Calculated properties

ZrTaV4 (space group Cm) by HSE06 hybrid DFT → calculated VBM–CBM gap 0.00 eV